r²SCAN run on AuInBi (P3m1) (remark: without LO-TO splitting) finished: highest optical phonon frequency at Γ = 127 1/cm
PET-OMat-S (machine-learned potential) run on orthorhombic GeTe2Y3 (Immm, No. 71) (remark: without LO-TO splitting) finished: highest optical phonon frequency at Γ = 198 1/cm
PET-OMAD-S (machine-learned potential) run on tetragonal Ag2CuInSe4 (I-42m, No. 121) (remark: without LO-TO splitting) finished: highest optical phonon frequency at Γ = 233 1/cm
PBEsol run on Fe8Co (I4/mmm) (remark: without LO-TO splitting) finished: highest optical phonon frequency at Γ = 324 1/cm